Computed values

V(Ni)[0] (next to 4 Cr and 8 Ni) in Ni₆MnCr (P4/mmm, No. 123) (simulation box of 32 atoms) was studied in r2SCAN, where its mean outward relaxation of the nearest neighbours around the defect equals -0.026 Å and its largest displacement magnitude among host-lattice atoms equals 0.054 Å.
W(Hf)[0] in IrWHf₂O₈ (Cmmm, No. 65) (simulation box of 24 atoms) was studied in r2SCAN, where its mean outward relaxation of the nearest neighbours around the defect equals -0.057 Å and its largest displacement magnitude among host-lattice atoms equals 0.072 Å.
V(Hf)[0] (site 2 of 2) in Sn₄Hf₃Cu₄ (I4̄2m, No. 121) (simulation box of 33 atoms) was studied in r2SCAN, where its mean outward relaxation of the nearest neighbours around the defect equals -0.077 Å and its largest displacement magnitude among host-lattice atoms equals 0.105 Å.
Within r2SCAN, V(P)[0] (next to 4 In) in AlIn₂PSb₂ (P3m1, No. 156) (simulation box of 48 atoms) is found to have a mean outward relaxation of the nearest neighbours around the defect of -0.322 Å and a largest displacement magnitude among host-lattice atoms of 1.043 Å.
V(Nb)[0] (11-fold site) in Ga₂Nb₅Sb (I4/mcm, No. 140) (simulation box of 32 atoms) was studied in r2SCAN, where its mean outward relaxation of the nearest neighbours around the defect equals -0.031 Å and its largest displacement magnitude among host-lattice atoms equals 0.222 Å.
Within r2SCAN, As(Ga)[0] (site 2 of 3) in Ga₃In₅As₅Sb₃ (Cm, No. 8) (simulation box of 48 atoms) is found to have a mean outward relaxation of the nearest neighbours around the defect of 0.124 Å and a largest displacement magnitude among host-lattice atoms of 0.194 Å.
Ga(Ti)[0] in GaTi₂ (I4/mmm, No. 139) (simulation box of 27 atoms) was studied in r2SCAN, where its mean outward relaxation of the nearest neighbours around the defect equals -0.007 Å and its largest displacement magnitude among host-lattice atoms equals 0.248 Å.
A neutral V vacancy in VMo6 (R-3m) (28-atom cell) was studied in r2SCAN, where its mean outward relaxation of the nearest neighbours around the defect equals 0.000 Å and its largest displacement magnitude among host-lattice atoms equals 0.019 Å.
Within r2SCAN, a neutral Sc vacancy in Sc6Sn2O (Fm-3m) (36-atom cell) is found to have a mean outward relaxation of the nearest neighbours around the defect of 0.122 Å and a largest displacement magnitude among host-lattice atoms of 0.129 Å.
Within r2SCAN, Pt(Ga)[0] in GaPtV (Cmcm, No. 63) (simulation box of 24 atoms) is found to have a mean outward relaxation of the nearest neighbours around the defect of -0.004 Å and a largest displacement magnitude among host-lattice atoms of 0.152 Å.
V(Sr)[0] in Al₄Ga₃ZnSr₂ (P4̄m2, No. 115) (simulation box of 40 atoms) was studied in r2SCAN, where its mean outward relaxation of the nearest neighbours around the defect equals -0.036 Å and its largest displacement magnitude among host-lattice atoms equals 0.112 Å.
Au(Ta)[0] (site 1 of 2) in AuTa₄C₂P (P6̄m2, No. 187) (simulation box of 32 atoms) was studied in r2SCAN, where its mean outward relaxation of the nearest neighbours around the defect equals 0.142 Å and its largest displacement magnitude among host-lattice atoms equals 0.195 Å.
Within r2SCAN, V(Te)[0] (6-fold site) in AgScTe₂ (R3m, No. 160) (simulation box of 28 atoms) is found to have a mean outward relaxation of the nearest neighbours around the defect of -0.355 Å and a largest displacement magnitude among host-lattice atoms of 0.934 Å.
Within r2SCAN, V(As)[0] in Sc₅As₃ (P6₃/mcm, No. 193) (simulation box of 32 atoms) is found to have a mean outward relaxation of the nearest neighbours around the defect of 0.001 Å and a largest displacement magnitude among host-lattice atoms of 0.114 Å.
Within r2SCAN, a neutral Ca vacancy (16-fold site) in Ca3Pd7Ag2 (C2/m) (36-atom cell) is found to have a mean outward relaxation of the nearest neighbours around the defect of -0.086 Å and a largest displacement magnitude among host-lattice atoms of 1.022 Å.
V(Zn)[0] (6-fold site) in WZn₂MgO₆ (R3, No. 146) (simulation box of 40 atoms) was studied in PBEsol, where its mean outward relaxation of the nearest neighbours around the defect equals 0.178 Å and its largest displacement magnitude among host-lattice atoms equals 0.732 Å.
Within r2SCAN, a neutral Hf vacancy (site 2 of 3) in Hf5Zn (P4/mmm) (24-atom cell) is found to have a mean outward relaxation of the nearest neighbours around the defect of -0.093 Å and a largest displacement magnitude among host-lattice atoms of 0.320 Å.
A neutral Nb vacancy in TaNbO5 (C2) (28-atom cell) was studied in r2SCAN, where its mean outward relaxation of the nearest neighbours around the defect equals -0.265 Å and its largest displacement magnitude among host-lattice atoms equals 1.696 Å.
Within r2SCAN, V(Ni)[0] in Ni₂CoTi₂Si₄ (P3̄m1, No. 164) (simulation box of 36 atoms) is found to have a mean outward relaxation of the nearest neighbours around the defect of -0.058 Å and a largest displacement magnitude among host-lattice atoms of 0.266 Å.
Within r2SCAN, V(Ir)[0] in Ni₃IrSi₂ (Pmc2₁, No. 26) (simulation box of 24 atoms) is found to have a mean outward relaxation of the nearest neighbours around the defect of -0.031 Å and a largest displacement magnitude among host-lattice atoms of 0.128 Å.
V(O)[0] (site 1 of 3) in namansilite (MnNaSi₂O₆) (simulation box of 40 atoms) was studied in HSE06, where its mean outward relaxation of the nearest neighbours around the defect equals -0.013 Å and its largest displacement magnitude among host-lattice atoms equals 0.156 Å.
Within r2SCAN, V(Ga)[0] (site 2 of 3) in SnGa₄Zn₃Ca₂ (P4̄m2, No. 115) (simulation box of 30 atoms) is found to have a mean outward relaxation of the nearest neighbours around the defect of -0.077 Å and a largest displacement magnitude among host-lattice atoms of 0.123 Å.
In(Ga)[0] (site 1 of 3) in Ga₃In₂ScN₆ (Cm, No. 8) (simulation box of 36 atoms) was studied in r2SCAN, where its mean outward relaxation of the nearest neighbours around the defect equals 0.159 Å and its largest displacement magnitude among host-lattice atoms equals 0.166 Å.
A neutral Ru-on-Mg antisite (site 2 of 3) in Mg3Ru (I4/mmm) (32-atom cell) was studied in r2SCAN, where its mean outward relaxation of the nearest neighbours around the defect equals -0.059 Å and its largest displacement magnitude among host-lattice atoms equals 0.413 Å.
W(Ta)[0] in WTa₃ (R3̄m, No. 166) (simulation box of 32 atoms) was studied in r2SCAN, where its mean outward relaxation of the nearest neighbours around the defect equals -0.033 Å and its largest displacement magnitude among host-lattice atoms equals 0.038 Å.
Within PBEsol, V(O)[0] in FrHO (Cmc2₁, No. 36) (simulation box of 36 atoms) is found to have a mean outward relaxation of the nearest neighbours around the defect of -1.141 Å and a largest displacement magnitude among host-lattice atoms of 1.141 Å.
V(Rb)[0] in ScRbF₂Cl₂ (P4/mmm, No. 123) (simulation box of 24 atoms) was studied in r2SCAN, where its mean outward relaxation of the nearest neighbours around the defect equals 0.060 Å and its largest displacement magnitude among host-lattice atoms equals 0.066 Å.
Within r²SCAN+D3(BJ), V(Ta)[0] (site 1 of 2) in Ta₂SnPtSe₈ (P3m1, No. 156) (simulation box of 36 atoms) is found to have a mean outward relaxation of the nearest neighbours around the defect of -0.020 Å and a largest displacement magnitude among host-lattice atoms of 0.135 Å.
Within r2SCAN, V(Ta)[0] in Ta₂BP (P6₃/mmc, No. 194) (simulation box of 32 atoms) is found to have a mean outward relaxation of the nearest neighbours around the defect of -0.017 Å and a largest displacement magnitude among host-lattice atoms of 0.044 Å.
Within r²SCAN+D3(BJ), a neutral I vacancy in Ca2PbI6 (P-31m) (27-atom cell) is found to have a mean outward relaxation of the nearest neighbours around the defect of -0.093 Å and a largest displacement magnitude among host-lattice atoms of 0.538 Å.
Within PBEsol, V(Mn)[0] in MnCuSeTe (Cm, No. 8) (simulation box of 32 atoms) is found to have a mean outward relaxation of the nearest neighbours around the defect of -0.202 Å and a largest displacement magnitude among host-lattice atoms of 0.257 Å.
Within r2SCAN, a neutral Cl vacancy in Cs2AgFeCl6 (Fm-3m) (40-atom cell) (remark: not the ground state) is found to have a mean outward relaxation of the nearest neighbours around the defect of 0.107 Å and a largest displacement magnitude among host-lattice atoms of 0.247 Å.